Computed values

We ran r2SCAN meta-GGA on Hf segregated to the coincidence interface between Ru(0001) and O-terminated alpha-quartz SiO2(0001) (one solute atom per 0.82 nm², matched at 13:4 surface cells, rotated by 13.9°, SiO2 strained by -0.9% and -0.9%) (remark: this method missed its lab check; an idealized interface, with no sites tried inside the SiO2; the fracture surfaces are metastable; the bare oxygen-rich face may have a lower form) and found that its ΔW_sep per solute atom (Rice-Wang), solute on the Ru fracture surface, negative for embrittlement is 2.81 eV and its change in work of separation per area for cleavage that leaves the solute on ruthenium is 0.55 J/m². When interstitial Cl inside the layer in free-standing monolayer ZrNCl (β) is calculated with HSE06 hybrid DFT (remark: the same atoms are lower as another defect; not checked against measurements), the binding energy of the free neutral atom to the sheet (positive if bound) is -3.47 eV. We ran r²SCAN+rVV10 on r²SCAN geometries on an extra Ga atom in amorphous SiO2 of low density (charge 0, mean over cells' lowest sites) (remark: not checked against measurements; the glass is a bond-switching model) and found that its heat of solution relative to bulk Ga is 2.48 eV and its solution energy (atomic Ga reference) is -0.55 eV. We ran r²SCAN+rVV10 on one N2 molecule on free-standing monolayer h-BN with a divacancy (in its physisorption well) (remark: the molecule can also react with the sheet) and found that its intramolecular N–N distance is 1.099 Å, its largest sheet-atom displacement is 0.04 Å and its total spin moment M_s is 0.00 Bohr magnetons. When O_i in hexagonal NbB2 (space group P6/mmm) (most stable site, O next to 2 B) is calculated with r2SCAN meta-GGA (remark: the real crystal is probably full of vacancies, unlike this ideal one), the q_Bader(O) is -1.70 e and the O Bader volume is 8.3 Å^3. When the (Si_Al–C_Al) defect complex in α-Al2O3 (space group R-3c) (charge +1, spin 1/2, about C3 symmetry, nucleus: Al with 6 O at 1.88 to 1.96 Å, 2.76 Å from the atom with the most spin) is calculated with DD-PBE0 on HSE06 geometries, the ²⁷Al C_Q is 1.84 MHz and the ∫(ρ↑ − ρ↓) dV over the atom's Voronoi cell is 0.010 electrons. When a C atom (bonded to 3 H and Si; one of 3 alike) of intact adsorbed SiMe3(NMe2) on bare Pt(111) surface (coverage 0.94 per nm²) is calculated with PBEsol ΔSCF on r²SCAN+rVV10 geometries (remark: its lab check passed, but had no case like this), the BE(C 1s) relative to the Fermi edge with single-line experimental calibration is 283.60 eV. We ran binary-encounter-Bethe (BEB) theory on G0W0 levels//ωB97X-D3(BJ) on gaseous PbCl4 (name: lead tetrachloride) (remark: not checked against measurements; too low, as an outer core shell is left out) and found that its peak position of the electron-impact ionization cross section is 67 eV. When a C atom (bonded to H and 2 C; one of 4 alike) of intact adsorbed MgCp2 on pristine (-111) facet of m-HfO2 (coverage 0.76 per nm²) is calculated with r²SCAN+rVV10 (remark: partly dissociated, with a bond stretched by over 18%), the bonded C–H distance is 1.08 Å, the shortest C–C bond is 1.41 Å, the longest C–C bond length is 1.42 Å and the height h above the top non-H atom of the adsorbate-free slab is 1.2 Å. We ran HSE06 ΔSCF on r²SCAN geometries on an In atom (with a share of the trapped electrons; neighbours O at 2.13, 2.18, 2.22, 2.25 and 2.62 Å; nearest metal Zn at 2.74 Å; 1.96 Å from the defect) at an O vacancy (charge 0; the missing O was bonded to 3 In and 1 Zn; nearest metals Zn at 1.6 Å, In at 2.0 Å, In at 2.0 Å, In at 2.9 Å and In at 3.1 Å) in amorphous indium zinc oxide with an atomic In:Zn ratio of 1:1 (remark: not checked against measurements; a learned potential made the glass) and found that its In 3d core-level binding energy shift relative to the In average in the defect-free film is -0.16 eV. We ran RPBE on the Cu(111)/bcc Ta(110) CSL heterointerface containing Be (one solute atom per 0.78 nm², matched at 14:10 surface cells, rotated by 10.2°, Ta strained by 3.1% and -2.7%) (remark: not checked against measurements; an idealized interface, with no sites tried inside the Ta) and found that its segregation energy at the most stable site, relative to a substitutional site in bulk Cu (negative = favorable segregation) is -0.21 eV. When the (Mn_Ga–In_Ga) defect complex in wurtzite GaN (charge -1, spin 5/2, about Cs symmetry, nucleus: Mn with 4 N at 2.06 to 2.07 Å, part of the defect and with the most spin) is calculated with r²SCAN on HSE06 geometries (remark: not checked against measurements), the C_Q(⁵⁵Mn) is -7.55 MHz. When Cr on Ir's site in IrSi (space group Pnma) (rich limits set by the pure elements or spontaneous vacancies, ignoring other compounds) is calculated with optB86b-vdW on r²SCAN geometries (remark: not checked against measurements), the heat of solution of bulk chromium at the Ir-rich limit is 1.06 eV and the heat of solution of bulk chromium at the Si-rich limit is -0.23 eV. We ran PBEsol on HSE06 geometries on the (S_N–Hf_Al) defect complex in wurtzite AlN (charge 0, spin 1, about C3v symmetry, nucleus: S with 3 Al at 2.19 Å and 1 Hf at 2.40 Å, part of the defect, 2.4 Å from the atom with the most spin) and found that its quadrupole coupling constant (QCC) eQV_zz/h for sulfur-33 is 2.23 MHz and its ∫(ρ↑ − ρ↓) dV over the atom's Voronoi cell is 0.175 electrons. When the reaction Al(N(CH3)2)2(dmap)* → Al(N(CH3)2)2* + dmap* on Al-terminated Ni2Al3(10-11) (dmap: 1-dimethylamino-2-propoxide) is calculated with optB88-vdW//rev-vdW-DF2 (remark: the same calculation in rev-vdW-DF2 missed its lab check; the barrier may be too low, as DFT didn't follow the whole path), the activation energy from the adsorbed reactant is 0.58 eV and the E_TS − E(gas-phase reactant) is -2.59 eV. We ran r2SCAN meta-GGA on an O atom (neighbours Zn at 1.88 Å (which has 3 O), Zn at 1.97 Å (4 O), In at 2.00 Å (4 O); 2.32 Å from the defect) at an O vacancy holding one H (charge 0; as H on metal; the missing O was bonded to 2 In and 1 Zn; nearest metals Zn at 1.9 Å, In at 1.9 Å, In at 2.9 Å, In at 2.9 Å and Ga at 3.2 Å) in amorphous multicomponent oxide with In, Ga and Zn cations in a mole ratio of 4:2:3 (remark: not checked against measurements; a learned potential made the glass; this form is never the stable one in HSE06) and found that its A_iso(¹⁷O) is -14.8 MHz, its oxygen-17 principal hyperfine parameter A of smallest magnitude is -4.4 MHz, its ¹⁷O hyperfine tensor eigenvalue of second-largest magnitude is -4.8 MHz and its largest-magnitude principal component of the oxygen-17 hyperfine interaction is -35.1 MHz.